Simulation summary

In4AsNSb2 (Pm, monoclinic) was studied in LAK (remark: doubtful: it includes the strain energy of another functional's geometry), where its E_mix (ref. In2AsSb and In2NSb, both Pmc21) equals 48.97 meV/atom.